Computed values

Q: What does OFR2 give for CdMn2SnO6 (space group R3)?
A: The net spin moment is 0.80 μ_B/atom.

Q: What does HISS give for In5GaAs2P4 (space group C2)?
A: The CBM effective mass is 0.09 m_0.